First-principles data

m-hafnium oxide, N incorporated on the O sublattice paired with interstitial Cu (N_O–Cu_i), charge +1, spin 1/2, on the O site with 3 Hf at a mean 2.08 Å, about C1 symmetry, nucleus: Hf with 6 O at 2.03 to 2.31 Å and 1 N at 2.09 Å, 3.19 Å from the atom with the most spin by PBEsol on HSE06 geometries (remark: hardly checked against measurements for such a metal; the isotropic part lacks core polarization) => isotropic hyperfine coupling constant of ¹⁷⁷Hf -5.46 MHz, axial part (A∥ − A_iso)/2 of the ¹⁷⁷Hf hyperfine tensor 0.34 MHz